Computed values

Compound & Space group & Case & Theory & Remark & Result \\
\hline
Mg$_3$CdAg$_2$ & P4/mmm & - & PBEsol & - & calculated band gap 0.00 eV \\
C$_6$H$_5$I$_2$N & P2$_1$2$_1$2$_1$ & - & r2SCAN+D3(BJ)-ATM & - & electron effective mass 1.90 m_e \\
Co$_2$NiAl$_4$ & R$\bar{3}$m & - & HSE06 & - & bulk modulus 162 GPa \\
BaOsPtO$_6$ & P$\bar{3}$1c & - & r2SCAN & - & volume 15.3 Å³/atom \\
SiSb$_3$ & R$\bar{3}$m & - & SCAN+rVV10 & - & density of states within about 0.2 eV of the Fermi level 0.388 states/eV per atom \\
Ga2AlB2As5 & R3m & R3m order with 10% unlike pairs & SevenNet-0 (machine-learned potential) & - & volume 19.2 Å³/atom \\
Kr & P63/mmc & at 8 GPa & r2SCAN+D4 & - & enthalpy relative to the fcc structure -0.010 meV/atom \\
Zr$_4$Ta$_4$TeSe$_3$ & I4mm & - & rVV10 & - & bulk modulus 67 GPa \\
HfPbSi$_2$O$_8$ & P3 & - & PBEsol & - & formation energy -2.28 eV/atom \\
Pd2Se3 & Cmcm & - & rev-vdW-DF2 & - & median energy of the optical transitions 2.128 eV \\
SrCa$_3$Ge$_6$ & Pm & - & HSE06 & - & volume 28.7 Å³/atom \\
Cu$_6$Fe$_2$ZrS$_8$ & P$\bar{4}$m2 & - & MACE-MPA-0 (machine-learned potential) & not the ground state & bulk modulus 65 GPa \\